{"compound": "4H-carborundum", "system": "(V_C + Cl_C) complex, 4H polytype, charge +3, on the C site with 4 Si at 1.89 Å and the C site with 4 Si at 1.88 to 1.90 Å, atom: Cl with 4 Si at 2.24 to 2.61 Å, part of the defect", "method": "r2SCAN meta-GGA", "remark": "the vacancy's electrons may be shared out unevenly", "ground-state Bader charge of Cl [e]": -0.91}
{"compound": "(2×2)-O_hcp/Ru(0001) at θ_O = 0.25", "system": "Cl atom (bonded to W, and to Ru of the surface; one of 2 alike) of intact adsorbed WCl5, 0.99 nm⁻² coverage", "method": "r2SCAN on r2SCAN+rVV10 geometries", "Bader charge on Cl in the ground state [e]": -0.51, "QTAIM charge of Cl in the presence of the core hole, including the hole's charge [e]": 0.00, "adsorbate Bader electron gain in the core-hole state (overstates charge transfer)": 0.72}